DFT results

crystal	symmetry	case	theory	result
WLaSrTlO6	F-43m	-	revPBE	hole effective mass mh* harmonically averaged over directions 0.998 m0
MoW2NbSi8	Cmmm	biaxially strained by +1.5% in the (100) plane	r2SCAN meta-GGA	cell volume per atom 14.0 Å3/atom